HSE06 gives C interstitial near the amorphous Al2O3/amorphous InGaZn4O7 interface (1.3 Å into the amorphous Al2O3 from interface 2, bonded to 2 O + 1 Zn at charge +2, bonded to 1 Al + 1 In + 2 O at charge 0) (remark: one site in one model; shallow levels aren't counted; its depth differs with its charge) an only stable charge state within the gap of amorphous InGaZn4O7 of 2 e.